compound  case  functional  remark  d(Si–Cl) of the reacting pair at the TS [Å]  d(Mo–O) of the reacting pair at the TS [Å]  d(Si–O) of the reacting pair at the TS [Å]  d(Mo–Cl) of the reacting pair at the TS [Å]
a-InGaZnO4 (6.9 OH/nm²)  reaction O-[C3H9Si]* + MoO2Cl2 → O-MoO2Cl* + [C3H9Si]Cl at a full inhibitor layer of (dimethylamino)trimethylsilane (bound by SiMe3(NMe2) + H* → SiC3H9* + C2H7N; 3.4 per nm²), 1.16 nm² supercell  r²SCAN+rVV10  one patch of a glass that a learned potential made; the slab has a lower form  2.30  1.96  2.31  2.63